Computed values

When ZrN (Fm-3m) is measured, the work function is 3.9 eV. With DFT (r2SCAN), we obtain for a (10-10)-oriented ZrN surface (P63/mmc) (11.0 Å slab) a workfunction of 4.0 eV. When Cd (P63/mmc) is measured, the work function is 4.13 eV. Calculations on a (001)-oriented fcc Cd surface (11.3 Å slab) with PBE+D3(BJ)+SOC yield a workfunction of 4.2 eV.